{"formula": "NaSbO3", "sg": "Cmcm, #63", "xc": "DFT (r2SCAN)", "formation energy per atom [eV/atom]": -1.74}
{"formula": "LaMn2P2", "sg": "I4/mmm, #139", "xc": "DFT (r2SCAN)", "net magnetization [μ_B/atom]": 0.00}
{"formula": "TiWC2", "sg": "P63/mmc, #194", "xc": "DFT (r2SCAN)", "shear modulus of elasticity [GPa]": 232.6, "Young's modulus of elasticity [GPa]": 566}
{"formula": "Gd2SnO5", "sg": "C2/m", "xc": "r²SCAN+rVV10", "average volume per atom [Å³/atom]": 14.2}
{"formula": "TiGe2N4", "sg": "P63/mmc, #194", "xc": "DFT (r2SCAN)", "average volume per atom [Å³/atom]": 11.5}
{"formula": "D019 Mn3Ga", "sg": "P63/mmc", "xc": "r²SCAN, by a search for non-collinear orders", "net magnetic moment (non-collinear calculation) [μB per formula unit]": 0.00}
{"formula": "Ca3Cu8O11", "sg": "Pmmn", "xc": "r²SCAN+U+rVV10", "largest atomic magnetic moment [μB]": 0.65, "μ_0M [T]": 0.00, "energy by which FM order is favored over the best competing order [meV per magnetic atom]": -131}
{"formula": "CuBeO2", "sg": "Pna21, #33", "xc": "r²SCAN+U", "K_0 [GPa]": 177}
{"formula": "MnCoGe", "sg": "P4/nmm, #129", "xc": "DFT (r2SCAN)", "ρ [g/cm3]": 7.53, "energy above the convex hull of competing phases [meV/atom]": 45, "atomisation energy per atom [eV/atom]": 4.14, "density of states at the Fermi level [per eV per atom]": 0.47}
{"formula": "Fe2O3", "sg": "C2/c, #15", "expt.": "Fe2O3 (hematite, R-3c): Curie-Weiss temperature -2000 K", "xc": "r²SCAN linear response", "Weiss temperature from linear-response exchange parameters [K]": -1382, "T_C^MFA (linear response) [K]": 1297, "D_sw (linear response) [meV Å²]": 944}
{"formula": "MgZnNiPtS4", "sg": "Pmm2", "xc": "r²SCAN+rVV10", "ρ [g/cm3]": 5.18, "energy above the convex hull of competing phases [meV/atom]": 199, "atomisation energy per atom [eV/atom]": 4.08}
{"formula": "TiMo2Fe2Ru4Zn2Sb", "sg": "I4/mmm, #139", "xc": "DFT (r2SCAN)", "average volume per atom [Å³/atom]": 14.0}